SiCl4 adsorbed on bare 4H-SiC(11-20), coverage 0.93 per nm², intact by RPA@PBEsol//r2SCAN+rVV10 (remark: not checked against measurements; at best metastable, as a reacted form is lower in r2SCAN+rVV10) => ΔE$_{ads}$ (negative means binding) -0.43 eV
NH$_{3}$ adsorbed on amorphous SiO$_{2}$ functionalized with Si-CH$_{3}$ groups at 4.1 per nm², undissociated, 0.69 molecules/nm² by RPBE-D3//r2SCAN+rVV10 (remark: not checked against measurements; one small patch, and a learned potential made the glass) => ΔE$_{ads}$ (negative means binding) -0.37 eV
1,3-dimethylimidazol-2-ylidene adsorbed on Si(100)-(2×1), with one H on each dimer atom, undissociated, 0.85 molecules/nm² by HSE06-D3//r2SCAN+rVV10 (remark: not checked against measurements) => ΔE$_{ads}$ (negative means binding) -0.47 eV
WOCl4 adsorbed on hydroxylated α-Al2O3(0001), with 15.3 bridging OH per nm², coverage 0.73 per nm², intact by RPBE-D3//r2SCAN+rVV10 (remark: not checked against measurements; a bond of the surface opens) => ΔE$_{ads}$ (negative means binding) -1.06 eV
InCp adsorbed on bare β-Ga2O3(010), undissociated, 0.73 molecules/nm² by RPBE-D3//r2SCAN+rVV10 (remark: not checked against measurements; partly dissociated, with a bond stretched by over 18%; the surface is metastable, as it has a lower form) => ΔE$_{ads}$ (negative means binding) -1.90 eV
SO$_{2}$/NiAl(110), clean surface, undissociated, 1.08 molecules/nm² by rev-vdW-DF2 (remark: the same calculation in r2SCAN+rVV10 missed its lab check) => ΔE$_{ads}$ (negative means binding) -2.23 eV
NbCl$_{5}$ on clean Ir(111), undissociated, 0.98 molecules/nm² by rev-vdW-DF2 (remark: the same calculation in r2SCAN+rVV10 missed its lab check) => ΔE$_{ads}$ (negative means binding) -2.73 eV
AlMe2(OiPr) adsorbed on β-Si3N4(0001) with 6.0 OH and 6.0 NH per nm², undissociated, 0.67 molecules/nm² by r2SCAN+rVV10 (remark: not checked against measurements; counts from the monomer, though the vapour can be largely dimers; the surface is metastable, as it has a lower form) => ΔE$_{ads}$ (negative means binding) -1.72 eV